Computed values

(111) cleavage with V replacing Rh atoms at the fracture plane in cubic rhodium [#225] (1 V per 4 primitive in-plane unit cells (planar density 4.0 × 10¹⁴ cm⁻²), electrically neutral cell, cleaved between layers initially 2.19 Å apart, V on the relaxed fracture surface) was studied in r2SCAN (remark: r2SCAN probably overstates the clean faces' magnetism), where its work function (of the face with V) equals 5.0 eV.
The (855) face of cubic tungsten [#229] (non-reconstructed, misoriented from the (211) plane) was studied in RPBE on rescaled PBEsol geometries (remark: not checked against measurements), where its work function equals 4.1 eV. As measured, W (Im-3m) has a work function of 4.6 eV (polycrystal, approximate value).
Within r2SCAN, (100) cleavage with Ga replacing Cu atoms at the fracture plane in cubic copper [#225] (1 Ga per 4 primitive in-plane unit cells (planar density 3.92 × 10¹⁴ cm⁻²), electrically neutral cell, cleaved between layers initially 1.79 Å apart, Ga on the relaxed fracture surface) is found to have a work function (of the face with Ga) of 4.5 eV.
Within r2SCAN, the (111) face of cubic zinc telluride [#216] (21.2 Å slab model cleaved between layers separated by 2.65 Å to expose zinc and tellurium on opposite faces, atomic positions optimized in the 1×1 cell) (remark: may depend on the slab's thickness) is found to have a work function (on the side cut with Zn outermost) of 3.2 eV and a work function (on the side cut with Te outermost) of 6.4 eV.